antipolar orthorhombic (Pbca) Hf0.5Zr0.5O2 with Sr on 9.38% of the cation sites and compensating vacancies on 4.69% of the O sites, stress-free, one quasi-random Zr15Hf14Sr3O61 cell; HSE06 on r2SCAN+rVV10 geometries (remark: not checked against measurements); calculated band gap (counting any defect levels) 5.5 eV
monoclinic P21/c ZrO2 with 3.12% cation-site Mg doping and 1.56% of O sites vacant for charge compensation, in-plane cell vectors of the polar phase's (111) plane scaled by +1% biaxial strain, own orientation of lowest energy, one special quasi-random Zr31MgO63 cell; r2SCAN+rVV10 (remark: not checked against measurements; the monoclinic phase is strongly distorted); calculated band gap (counting any defect levels) 3.9 eV
NaTaO3 perovskite, (001) layer biaxially strained by +1%, P21/m space group; HSE06 on r2SCAN+rVV10 geometries (remark: not checked against measurements); calculated band gap 4.1 eV
t-phase ZrO2 (P42/nmc) with 18.8% Al (cation-site basis) and 4.69% compensating O vacancies (O-site basis), zero stress, one Zr26Al6O61 special quasirandom structure (SQS); HSE06 on r2SCAN+rVV10 geometries (remark: not checked against measurements; the tetragonal cell is distorted, and is tetragonal only on average); calculated band gap (counting any defect levels) 5.2 eV
t-phase ZrO2 (P42/nmc) with 6.25% Sm (cation-site basis) and 1.56% compensating O vacancies (O-site basis), zero stress, one Zr30Sm2O63 special quasirandom structure (SQS); DFT-HSE06 (remark: not checked against measurements; 4f levels left out); calculated band gap (counting any defect levels) 5.7 eV
BaTiO3 perovskite, (111) thin film, 0% in-plane biaxial strain, Cm symmetry; HSE06 on r2SCAN+rVV10 geometries (remark: not checked against measurements; functionals give different space groups); calculated band gap 3.8 eV
tetragonal P42/nmc ZrO2 with Si substituting 6.25% of the cations, in-plane cell vectors of the polar phase's (001) plane scaled by +2% biaxial strain, own orientation of lowest energy, one special quasi-random Zr30Si2O64 cell; HSE06 on r2SCAN+rVV10 geometries (remark: not checked against measurements; the tetragonal cell is distorted, and is tetragonal only on average); calculated band gap (counting any defect levels) 5.6 eV
polar orthorhombic (Pca21) ZrO2 with Mg on 9.38% of the cation sites and compensating vacancies on 4.69% of the O sites, stress-free, one quasi-random Zr29Mg3O61 cell; HSE06 on r2SCAN+rVV10 geometries (remark: not checked against measurements; a more distorted form of the stress-free polar phase is lower); calculated band gap (counting any defect levels) 5.1 eV
Ce-alloyed polar Pca2₁ HfO2 with Ce on 6.25% of cation sites, (001) thin film under +1% biaxial strain, one quasirandom Hf30Ce2O64 supercell; DFT-PBEsol (remark: not checked against measurements); calculated band gap (counting any defect levels) 2.0 eV
charge-compensated Al/Ga co-doped polar orthorhombic ZrO2 (Pca2_1) with Al on 6.25% and Ga on 6.25% of cation sites and vacancies on 3.12% of O sites, zero stress, one Zr28Al2Ga2O62 special quasirandom structure (SQS); HSE06 on r2SCAN+rVV10 geometries (remark: not checked against measurements; the polar phase is strongly distorted); calculated band gap (counting any defect levels) 5.4 eV
wurtzite GaN doped with 16.7% La on the cation sites, (0001) thin film under +2% biaxial strain, one quasirandom Ga40La8N48 supercell; DFT-PBEsol (remark: the same calculation in HSE06 missed its lab check); calculated band gap (counting any defect levels) 1.2 eV
wurtzite GaN with Mg on 12.5% of the cation sites and Hf on 12.5% of the cation sites, stress-free, one quasi-random Ga36Mg6Hf6N48 cell; DFT (LDA) (remark: the same calculation in HSE06 missed its lab check); calculated band gap (counting any defect levels) 1.8 eV
monoclinic P21/c HfO2 with 12.5% cation-site Bi doping and 3.12% of O sites vacant for charge compensation, zero stress, one Hf28Bi4O62 special quasirandom structure (SQS); DFT-HSE06 (remark: not checked against measurements); calculated band gap (counting any defect levels) 3.7 eV
HfO2 (polar orthorhombic Pca2₁) doped with Gd on 12.5% of the cation sublattice and charge-balanced by vacancies on 3.12% of O sites, (111) thin film under +2% biaxial strain, one quasirandom Hf28Gd4O62 supercell; HSE06 on r2SCAN+rVV10 geometries (remark: not checked against measurements; 4f levels left out); calculated band gap (counting any defect levels) 5.4 eV
CaTiO3 perovskite, (001)-oriented film under +1% biaxial strain, space group P1; HSE06 on r2SCAN+rVV10 geometries (remark: not checked against measurements); calculated band gap 4.1 eV
TiO2 (anatase, 8 f.u.) with 4 of the Ti sites occupied by In and 2 of the O sites vacant, lowest-energy configuration found, relaxed to zero stress, space group C2/m; DFT (LDA) (remark: not checked against measurements; the anatase cell is partly reconstructed); calculated band gap 3.3 eV
layered hexagonal (held flat) GaN with Er on 25% of the cation sites, stress-free, one quasi-random Ga36Er12N48 cell; HSE06 on r2SCAN+rVV10 geometries (remark: this method missed its lab check; 4f levels left out); calculated band gap (counting any defect levels) 2.2 eV
antipolar orthorhombic (Pbca) ZrO2 with Y on 6.25% of the cation sites and Ta on 6.25% of the cation sites, stress-free, one quasi-random Zr28Y2Ta2O64 cell; HSE06 on r2SCAN+rVV10 geometries (remark: not checked against measurements); calculated band gap (counting any defect levels) 5.2 eV
polar orthorhombic (Pca21) HfO2 with Y on 6.25% of the cation sites and compensating vacancies on 1.56% of the O sites, with the dopants filling adjacent cation planes in turn, normal to the polar phase's b axis, stress-free, Hf30Y2O63 cell, uniform polarization reversal with oxygen crossing the cation planes, through Pbcm; HSE06 on r2SCAN+rVV10 geometries; calculated band gap (at the transition state) 4.7 eV
Mg/Sb co-substituted rutile TiO2 (1 Mg and 2 Sb per 8 f.u., each replacing one Ti), minimum-energy arrangement among those tried, cell and ions relaxed to zero stress, Imm2; DD-PBE0 on r2SCAN+rVV10 geometries (remark: not checked against measurements); calculated band gap 3.6 eV
wurtzite AlN with In on 33.3% of the cation sites, stress-free, one quasi-random Al32In16N48 cell; DFT-HSE06 (remark: this method missed its lab check); calculated band gap (counting any defect levels) 3.3 eV
SrTiO3 adopting a defect-pyrochlore lattice, stress-free, space group Fd-3m; HSE06 on r2SCAN+rVV10 geometries (remark: not checked against measurements; the defect-pyrochlore cell's phonons weren't tested); calculated band gap 0.9 eV
4-layer stack of H-MoTe2 in AbA BcB CbC BcB stacking, bottom-up stacking notation, uppercase anions; rev-vdW-DF2 with spin-orbit coupling (remark: not checked against measurements); calculated band gap 0.8 eV
t-phase Hf0.5Zr0.5O2 (P42/nmc) with 6.25% Lu (cation-site basis) and 1.56% compensating O vacancies (O-site basis), in-plane cell vectors of the polar phase's (001) plane scaled by +2% biaxial strain, own orientation of lowest energy, one special quasi-random Hf15Zr15Lu2O63 cell; HSE06 on r2SCAN+rVV10 geometries (remark: not checked against measurements; the tetragonal cell is distorted, and is tetragonal only on average); calculated band gap (counting any defect levels) 5.6 eV
wurtzite Al0.67Sc0.33N doped with 16.7% Y on the cation sites, (0001) thin film under -2% biaxial strain, one quasirandom Al24Sc16Y8N48 supercell; DFT-PBEsol (remark: the same calculation in HSE06 missed its lab check); calculated band gap (counting any defect levels) 2.8 eV
polar o-HfO2 co-doped on the cation sublattice with La (6.25%) and Ta (6.25%), zero stress, one Hf28La2Ta2O64 special quasirandom structure (SQS); DFT-HSE06 (remark: not checked against measurements); calculated band gap (counting any defect levels) 5.4 eV
B3-type Al0.75Sc0.25N:Ti with cation-site occupancies of 18.8% Ti and 6.25% compensating vacancies, zero stress, one Al24Sc12Ti9N48 special quasirandom structure (SQS); DFT (LDA) (remark: the same calculation in HSE06 missed its lab check); calculated band gap (counting any defect levels) 1.4 eV
Ce-alloyed polar Pca2₁ Hf0.25Zr0.75O2 with Ce on 3.12% of cation sites, zero stress, one Zr24Hf7CeO64 special quasirandom structure (SQS); DFT (LDA) (remark: not checked against measurements); calculated band gap (counting any defect levels) 2.2 eV
polar orthorhombic (Pca21) Hf0.5Zr0.5O2 with Al on 6.25% of the cation sites, Ga on 6.25% of the cation sites and compensating vacancies on 3.12% of the O sites, stress-free, one quasi-random Hf14Zr14Al2Ga2O62 cell; DFT-HSE06 (remark: not checked against measurements; the polar phase is strongly distorted); calculated band gap (counting any defect levels) 5.5 eV
perovskite SrTiO3 with 4 Ca for Sr in 8 formula units, one quasi-random cell, (001) film clamped to the lattice of SrMoO3, space group Pm; HSE06 on r2SCAN+rVV10 geometries (remark: not checked against measurements; for one orientation of the dopants); calculated band gap 3.9 eV
a bilayer of α-In2Se3 (fourfold side up) on α-In2Se3 (fourfold side down) in AbBcA BaCcB stacking, at +1% biaxial strain, sites lettered from the bottom, anions in capitals; HSE06 on r2SCAN+rVV10 geometries (remark: not checked against measurements); calculated band gap 1.3 eV
t-phase HfO2 (P42/nmc) with 6.25% Al (cation-site basis) and 1.56% compensating O vacancies (O-site basis), in-plane cell vectors of the polar phase's (001) plane scaled by 0% biaxial strain, own orientation of lowest energy, one special quasi-random Hf30Al2O63 cell; r2SCAN+rVV10 (remark: not checked against measurements; the tetragonal cell is distorted, and is tetragonal only on average); calculated band gap (counting any defect levels) 4.7 eV